First-principles data

Formula, Symmetry, System, Method, Remark, Substitutional energy [eV]
YCu4Ga6, P-6m2, "Al substituting for Ga (12-fold site), 1 in 18", r2SCAN, -, -0.15
spinel mercury chromite, -, "In at the Hg position (InHg), 1 in 4", PBEsol, -, -1.54
TiV3C2P2, P3m1, "Se substituting for P (next to 3 Ti and 3 V), 1 in 8", PBEsol, -, 0.46
MnHgTe2, R-3m, "Ga at the Hg position (GaHg), 1 in 7", LDA, doubtful: it includes the strain energy of another functional's geometry, 0.03
Mg4YAu5, P4/mmm, "Cd at the Mg position (CdMg) (next to 8 Au and 6 Mg), 1 in 16", SOGGA, doubtful: it includes the strain energy of another functional's geometry, 0.70
HgGeF6, R-3, "In at the Hg position (InHg), 1 in 4", PBEsol, -, -2.38
hexagonal zinc telluride, P63mc, "Au at the Zn position (AuZn), 1 in 18", HSE06, doubtful: it includes the strain energy of another functional's geometry, 1.89
Rb2Ag2SeTe, P-6m2, "Pt at the Ag position (PtAg) (next to 3 Te), 1 in 8", HSE06, doubtful: it includes the strain energy of another functional's geometry, 0.49
CoPdAs6, C2/m, "Ge substituting for As (site 3 of 4), 1 in 24", r2SCAN, -, -0.13
ordered Sc0.75In0.25N, Pmmn, "Ti at the Sc position (TiSc) (site 2 of 3), 1 in 12", r2SCAN, -, 0.97
Mo3Ge4Si2, C2/m, "As at the Ge position (AsGe) (next to 3 Ge, 5 Mo and 2 Si), 1 in 12", r2SCAN+SOC, doubtful: it includes the strain energy of another functional's geometry, 0.25
PtAg3, I4/mmm, "Au substituting for Ag (site 1 of 2), 1 in 24", r2SCAN+D3(BJ)-ATM, -, -0.11
Ca2Nb2O7, Fd-3m, "Cu substituting for Ca, 1 in 8", MACE-MPA-0 (machine-learned potential), -, 6.50
In2Ga3Al3P8, Pm, "Pb substituting for Al (site 2 of 3), 1 in 6", r2SCAN+rVV10, -, 2.65
K3TaSe2Po2, Fmm2, "Hf at the Ta position (HfTa), 1 in 4", HSE06, doubtful: it includes the strain energy of another functional's geometry, -0.36
Ti2RhN, R-3m, "P at the N position (PN), 1 in 7", PBEsol, -, 3.58
Au5In, P4/mmm, "Ni substituting for Au (next to 9 Au and 1 In), 1 in 20", HSE06, -, 0.58
Ca2Pt4GaSi3, C222, "In at the Si position (InSi) (5-fold site), 1 in 9", SevenNet-l3i5 (machine-learned potential), -, 0.82
Ti3InN, Pm-3m, "Rh substituting for Ti, 1 in 24", optPBE-vdW, doubtful: it includes the strain energy of another functional's geometry, 1.02
ordered GaP0.125As0.875, I-42m, "Sn at the Ga position (SnGa) (next to 3 As and 1 P), 1 in 16", r2SCAN+SOC, doubtful, 1.72
MgCu2Zn10, P-1, "Pt substituting for Cu (site 2 of 2), 1 in 4", BEEF-vdW, doubtful: it includes the strain energy of another functional's geometry, -1.17
Sr2OsO6, P-3, "Sc substituting for Sr, 1 in 6", MACE-MPA-0+D3(BJ) (machine-learned potential), -, -0.80
Zr2W2C3, R-3m, "Fe substituting for W, 1 in 8", PBEsol, -, 1.12
MgYAu2, P63/mmc, "In substituting for Mg, 1 in 8", PBEsol, -, 0.19
hawleyite (cadmium sulfide), -, "Re at the Cd position (ReCd), 1 in 16", r2SCAN+SOC, -, 4.35
MgPd5Te, P4/mmm, "Cl at the Te position (ClTe), 1 in 4", HSE06, -, 2.18
V4CrMn3, P4/mmm, "Nb at the Cr position (Nb(Cr)), 1 in 4", r2SCAN, -, 0.84
Ti8C5, R-3m, "Pt substituting for Ti (3-fold site), 1 in 16", PET-OMat-S (machine-learned potential), -, 0.89
BaZn2Ga6, P4/mmm, "Ge at the Ga position (GeGa) (10-fold site), 1 in 24", PET-OMAD-S (machine-learned potential), -, 0.31
Ti6Ga2C, P4/mmm, "Ta at the Ti position (TaTi) (12-fold site), 1 in 24", PBEsol, -, 0.28
In6GaPAs6, Cm, "Sn substituting for As (site 2 of 6), 1 in 18", r2SCAN+D3(BJ), doubtful: it includes the strain energy of another functional's geometry, 1.69
Ag2InSnTe4, I-42m, "Al at the Sn position (AlSn), 1 in 4", PBEsol, -, -0.86